- α-quartz SiO₂(0001) with a geminal silanol density of 9.7 nm⁻², O atom (bonded to O and Si of the surface) of adsorbed atomic O, at a coverage of 0.70/nm²: r²SCAN on r²SCAN+rVV10 geometries (remark: at best metastable, as a reacted form is lower; a bond of the surface opens) ground-state partial charge on O from Bader analysis -0.82 e
- hydroxylated α-Al₂O₃(0001) surface with 15.3 bridging OH groups per nm², O atom (bonded to C and Hf; one of 4 alike) of intact adsorbed Hf(OiPr)4, at a coverage of 0.73/nm²: r²SCAN on r²SCAN+rVV10 geometries ground-state partial charge on O from Bader analysis -1.22 e, QTAIM charge of O in the presence of the core hole, including the hole's charge -0.71 e, ΔN_Bader of the adsorbate (core-hole state minus ground state, overestimates charge transfer) 0.11, range of initial-state O 1s core-level shifts among like atoms (max − min) 0.13 eV